First-principles data

At the r2SCAN+rVV10 level, Rb$_3$LiO$_2$ [Pn$\bar{3}$m, #224] shows a m$_e$* of 0.40 m0.